DFT results

Task: estimate the PET-MAD-S 1.6+D3(BJ) (machine-learned potential) result for Bi2SbAsSeTe5 in Pm.
Answer: atomic volume 31.8 Å³ per atom